Formula & Symmetry & System & Functional & Remark & Result \\
\hline
thermal ALD of rhodium on Rh(111) by successive exposures to Rh(N,N'-dimethylacetamidinate)(CO)$_{2}$, O$_{2}$ and NH$_{3}$ & - & doses: 10 Pa for 2 s then 100 Pa for 10 s then 100 Pa for 10 s, with 5 s purges, Me-amd: N,N'-dimethylacetamidinate & a mean-field microkinetic model on rev-vdW-DF2 (worse than guessing on published processes) & this model missed its lab check; the model has no sink for the precursor's carbon, so any that stays limits growth; no sign that the precursor is stable; rests on which adsorbates are assumed to crowd each other; the precursor may go on decomposing, so the real window may end far lower; the film may be impure; near this end, growth that counts as self-limited may still rise with the dose & maximum ALD window temperature in a 50–400 °C scan 300 °C \\
monoclinic (P21/c) Hf0.5Zr0.5O2 with Ga on 3.12% of the cation sites and Ta on 3.12% of the cation sites & - & stress-free, one quasi-random Hf15Zr15GaTaO64 cell & PBEsol & not checked against measurements & shortest axis of the pseudocubic unit cell 5.103 Å; b$_{pc}$ (a$_{pc}$ ≤ b$_{pc}$ ≤ c$_{pc}$) 5.171 Å; max(a$_{pc}$, b$_{pc}$, c$_{pc}$) 5.287 Å \\
hydroxylated cubic bixbyite In$_{2}$O$_{3}$(111) (3.4 bridging OH/nm²) & - & C atom (in C2H5S; bonded to 3 H and C) of the adsorbed product of the step OH* + EtSH → SEt* + H2O, surface coverage 0.56 nm⁻² & r2SCAN on r2SCAN+rVV10 geometries & the product may have lower forms & ground-state partial charge on C from Bader analysis 0.03 e; Bader charge of C with the core hole (hole charge included) -1.10 e; adsorbate Bader electron gain in the core-hole state (overstates charge transfer) 0.18 \\
an N dangling bond (backed by two Si and one Ga) near the interface of Si3N4 on the polar faces of Al0.25Ga0.75N & - & 1.4 Å into the amorphous Si3N4 from interface 1, the metal face, (0001), of Al0.25Ga0.75N against Si3N4, Fermi level at the VBM of Al0.25Ga0.75N, against H2 molecules & HISS & one site in one model; not checked against measurements & defect formation energy from the H-passivated site, charge state 0 2.82 eV; defect formation energy from the H-passivated site, charge state -1 3.98 eV \\
O in place of one N atom 2.1 Å below the TiN(100) surface & - & - & r2SCAN+rVV10 on rescaled rev-vdW-DF2 geometries & the same calculation in rev-vdW-DF2 missed its lab check on pure metals; run without spin, though it may be magnetic & substitution energy (O taken from gaseous H2O minus H2, N returned to gaseous NH3 minus 3/2 H2) 0.31 eV \\
dissociation of adsorbed CH$_{3}$C(CH$_{3}$)OH into adsorbed CH$_{3}$C(CH$_{3}$)O and H on Co(0001) & - & - & rev-vdW-DF2 & - & O-H bond length in the transition state (breaking bond) 1.39 Å; TS imaginary mode frequency with a frozen slab (absolute value) 1239 cm-1; q$_{Bader}$(ads) at the TS -0.45 e; ΔZPE‡ (forward) -0.21 eV \\
RuO* dissociation to Ru* and O* on the Ru(10$\bar{1}$5) surface & - & - & harmonic transition-state theory on optB88-vdW//rev-vdW-DF2 & the same calculation in rev-vdW-DF2 missed its lab check on barriers & log10 of the rate constant of the forward reaction in s⁻¹ at 200 °C 5.0; log10 of the rate constant of the forward reaction in s⁻¹ at 300 °C 6.4; log10 of the rate constant of the forward reaction in s⁻¹ at 400 °C 7.4; log10 of the backward rate constant in site⁻¹ s⁻¹ at 300 °C and unit coverages 5.7 \\
*Al(CH$_{3}$)$_{2}$ + *NiCl$_{2}$ → *Al(CH$_{3}$)$_{2}$Cl + *NiCl on the mixed Al/Ni-terminated NiAl(110) surface & - & - & rev-vdW-DF2 & this method missed its lab check; the saddle is only one stage's, and another may be higher; DFT didn't follow the whole path & E$_{TS}$ − E$_{IS}$, with the reactants adsorbed separately as the initial state 0.33 eV \\
reaction Ni(PF$_{3}$)$_{4}$(g) + 2 SiH$_{3}$Cl(g) → NiSi$_{2}$(s) + 4 PF$_{3}$(g) + 2 H$_{2}$(g) + 2 HCl(g) & - & - & ωB97M(2) with measured sublimation enthalpies and rev-vdW-DF2's formation energy of the solid & the same calculation in ωB97M-V missed its lab check & ΔH_298K for the reaction 3.80 eV \\
amorphous oxide of In and Zn in the atomic ratio 1:3 & - & O atom (neighbours Zn at 1.92 Å (which has 4 O), In at 2.23 Å (6 O), In at 2.24 Å (5 O), In at 2.38 Å (6 O)), sample 2, generated by quenching, no defect introduced, smeared by 1 eV, energy axis anchored to the peak position measured for ZnO & r2SCAN with a full core hole & not checked against measurements; a learned potential made the glass & O K-edge absorption intensity at the top of peak 1 of 2 (as a cross section) 1.09 Mb; peak absorption cross section at the oxygen K edge (2nd peak out of 2) 0.81 Mb \\
free pair of neutral hydrogen and zirconium atoms & - & lowest electronic state found, unrestricted calculation & scalar-relativistic r2SCAN & - & ⟨S**2⟩ at r = 1.2 Å 3.76; ⟨S**2⟩ at r = 1.3 Å 3.76; ⟨S**2⟩ at r = 1.4 Å 3.76; ⟨S**2⟩ at r = 1.5 Å 3.76 \\
Ir(hfac)(CO)$_{2}$* → Ir(CO)$_{2}$* + hfac* on the Ir(211) surface & - & hfac: hexafluoroacetylacetonate & RPBE//rev-vdW-DF2 & this method puts whole depositions too far uphill & ΔE$_{r}$ (each adsorbed species calculated separately) -1.18 eV \\
gas-phase reaction RuF3 + NH3 → RuF2(NH2) + HF & - & - & transition-state theory on ωB97M-V//PBE0-D3(BJ) & not checked against measurements; the saddle lies below the separated products; unsure, as CCSD(T) disagrees; a ground state's spin is unsure; the reactants first form a complex; the products need a change of spin; the barrier from the reactants' complex may be much higher; at the collision or kT/h limit & log10 of the pseudo-first-order rate constant in s⁻¹ at 100 Pa of co-reactant and 200 °C 7.0 \\
amorphous silicon nitride with 20 at.% incorporated H (SiN:H, simulated as Si$_{44}$N$_{62}$H$_{26}$) & - & one Ne atom, TS structure at one cell's bottleneck, ring: 6 Si and 6 N, center to nearest atom of undisturbed glass: 1.18 Å, shortest contact: Ne–H 1.85 Å & r2SCAN+rVV10 & the glass is a bond-switching model & highest harmonic frequency from the guest-only partial Hessian 400 cm-1; 2nd highest harmonic frequency of the guest (host atoms fixed) 250 cm-1 \\
tungsten disilicide & I4/mmm & titanium interstitial & r2SCAN & not checked against measurements; may not be converged with the cell's size & solution energy of Ti relative to bulk Ti 6.62 eV \\
gaseous PdCpF & - & name: (cyclopentadienyl)fluoropalladium & ωB97M-V without VV10//ωB97X-D3(BJ) & not checked against measurements; a ground state's spin is unsure & α$_{iso}$ (static, electronic) 12.6 Å^3 \\
pristine Cu(111) & - & reaction Hf(MeCp)2Me(OMe) → Hf(MeCp)2(OMe)* + Me* (Hf(MeCp)2Me(OMe) = methoxo(methyl)bis(methylcyclopentadienyl)hafnium) at a full inhibitor layer of acetylacetone (enol) (bound by Hacac → C5H7O2* + ½ H2; 2.7 per nm²), less one molecule per cell,, 1.48 nm² supercell & rev-vdW-DF2//r2SCAN+rVV10 & not checked against measurements; a lower path may exist; from a constrained structure, not a true saddle; the inhibitors move aside, over an unknown barrier & E$_{TS}$ relative to the separated reactants 0.65 eV; barrier height measured from the adsorbed state 1.62 eV; change in transition-state energy due to the inhibitor (inhibited − uninhibited, most favorable site on each) 0.94 eV \\
amorphous InGaZnO4 (cooled at 3 K/ps) & - & O atom (bonded to 1 In, 1 Ga and 1 Zn; 3.49 Å from the defect) at an O vacancy holding one H (charge -1; as H on metal; the missing O was bonded to 1 Ga and 2 Zn; nearest metals Ga at 1.8 Å, Zn at 2.0 Å, Zn at 2.7 Å, Ga at 3.0 Å and Ga at 3.3 Å) & r2SCAN & not checked against measurements; a learned potential made the glass; metals trap two of the electrons, and in HSE06 such forms are almost never as stable as charge +1; includes a lasting rearrangement of the glass; without the cell's charged background, about 0.2 eV higher per unit of positive charge; with the core hole its sign may differ & O 1s XPS binding energy shift (initial-state approximation) referenced to the mean of all O sites in the defect-free film -0.67 eV; defect-induced initial-state shift in the O 1s binding energy of the same atom -0.24 eV \\
TiAs2 & Pnnm & r2SCAN structure, axes c < a < b & LAK & - & v$_{F}$ (Fermi-surface average) 3.67 ×10⁵ m/s \\
interstitial N in a stack of amorphous HfO2 between Ti3AlC(001) electrodes & - & in the electrode's outer plane at interface 1, 7.2×10¹³ per cm² & HSE06 & one site in one model; run without spin & charge state of the N atom by Bader charge partitioning -2.17 e \\
gas-phase reaction Ru(Me-amd)2(CO)2 → Ru(Me-amd)(CO)2 + Me-amd & - & Me-amd: N,N'-dimethylacetamidinate & RPBE//PBE0-D3(BJ) & not checked against measurements & enthalpy of reaction at 298 K 221.8 kJ mol⁻¹ \\
amorphous Si$_{3}$N$_{4}$ with 4.3 NH$_{2}$ and 4.3 NH per 100 Å² of surface & - & H2 adsorbed on a full inhibitor layer of trichloro(propyl)silane (bound by Si(nPr)Cl3 + H* → SiC3H7Cl2* + HCl; 2.6 per nm²), 1.16 nm² supercell & HSE06-D3(BJ)//r2SCAN+rVV10 & r2SCAN+rVV10 missed its lab check on layers' densities and losses; one patch of a glass that a learned potential made; the slab has a lower form & ΔE$_{ads}$ for the molecularly adsorbed state (negative = stable) -0.07 eV \\
the reaction Al(C2H5)(EtCp)* → Al(C2H5)* + (EtCp)* on Al/Ir-terminated IrAl(110) & - & - & harmonic transition-state theory on rev-vdW-DF2 & this method missed its lab check on barriers & log10 of the rate constant of the forward reaction in s⁻¹ at 200 °C 9.4; log10 of the rate constant of the forward reaction in s⁻¹ at 300 °C 10.2; log10 of the rate constant of the forward reaction in s⁻¹ at 400 °C 10.7; log10 of the backward rate constant in site⁻¹ s⁻¹ at 300 °C and unit coverages 8.6 \\
diamond cubic silicon & Fd$\bar{3}$m & complex of a boron substitutional and the cobalt interstitial, q = 0, S = 1, approx. C3v & PBEsol on HSE06 geometries & - & spin population summed over all B atoms 0.09 electrons; spin population summed over all Co atoms 1.29 electrons; spin population summed over all Si atoms 0.62 electrons \\
amorphous HfOF2 & - & reaction Hf* + 4 F* + 4 Hhfac(g) → Hf vacancy + Hf(hfac)4(g) + 4 HF(g) at a top Hf atom (originally bonded to 6 F), 1.39 nm² cell & r2SCAN+rVV10 & this method missed its lab check on which materials etch; one site of one small amorphous model & energy of the overall reaction per atom removed 2.22 eV \\
body-centered cubic niobium & - & - & PBEsol & not checked against measurements & ρλ at constant λ 3.84 ×10⁻¹⁶ Ω m² \\
6-atom Sb cluster on a free-standing MoS$_{2}$ monolayer with 1/16 of the top-layer S atoms removed & - & lowest-energy geometry found, no chemical reaction with the support & PBEsol & the same calculation in r2SCAN+rVV10 missed its lab check; each separated part has a vacancy of its own & −E$_{form}$ per atom of the adsorbed cluster, relative to isolated adatoms (positive = stable) -0.70 eV; ΔE for detaching one adatom to infinite separation on the surface -0.64 eV; fragmentation energy into adsorbed clusters of 4 and 2 atoms 0.66 eV; fragmentation energy into adsorbed clusters of 3 and 3 atoms 1.29 eV \\
SiCl$_{4}$ adsorbed on bare 4H-SiC(11$\bar{2}$0) & - & associative (non-dissociative) adsorption at 0.93 nm⁻² & rev-vdW-DF2//r2SCAN+rVV10 & the same calculation in r2SCAN+rVV10 missed its lab check; at best metastable, as a reacted form is lower in r2SCAN+rVV10 & binding energy to the surface (negative if bound) -0.60 eV \\
a-InGaZnO (In:Ga:Zn = 4:1:1) & - & O atom (bonded to 3 In and 1 Ga; 3.22 Å from the defect) at interstitial H (charge -1; as a hydroxyl; nearest metals In at 2.3 Å, Zn at 2.4 Å, In at 2.5 Å, Zn at 2.5 Å and In at 2.7 Å) & LAK on r2SCAN geometries & such values missed their lab check; a learned potential made the glass; it may ionize in a larger cell; metals trap two of the electrons, and in HSE06 such forms are almost never as stable as charge +1 & ¹⁷O NMR quadrupolar coupling parameter C_Q 2.91 MHz \\
H_i defect in amorphous In-Ga-Zn oxide, cation ratio In:Ga:Zn = 1:2:1 & - & q = +1, O–H configuration, O bonds to Ga/Zn/In of 2.03/2.04/2.16 Å, second-shortest H–O distance 1.81 Å & r2SCAN & a learned potential made the glass; this method's wavenumbers just missed their lab check & O-H stretching frequency in the harmonic approximation 3196 cm-1; O–H bond distance 0.994 Å; Bader charge of the hydrogen atom 0.64 e \\
the gas-phase ion-pair formation e⁻ + B(CF3)3 → B(CF3)2⁺ (rearranged) + CF3⁻ + e⁻ & - & - & r2SCAN-D4//ωB97X-D3(BJ) & not checked against measurements & 0 K thermochemical limit for the reaction 8.30 eV \\
B- and P-doped silica glass with B:P:Si = 3:2:14 (simulated as Si$_{28}$B$_{6}$P$_{4}$O$_{75}$) & - & reaction B-O + HCl → B-Cl + H-O of one molecule with one B-O bond, one reaction site chosen for a low transition state: 1.37 Å bond, attacked B 3-fold coordinated by O, leaving O linked to 1 B and 1 Si at 127° from the bond & PBE0-D3(BJ) on r2SCAN+rVV10 geometries & barely checked against measurements; the glass is a bond-switching model; probably about 0.2 eV too low, to judge by coupled cluster on molecules; the attacked bond doesn't fully break & E$_{TS}$ (vs. free gas + empty glass) 0.78 eV; barrier to reaction from the molecule's energetically most favourable state beside the bond 0.98 eV \\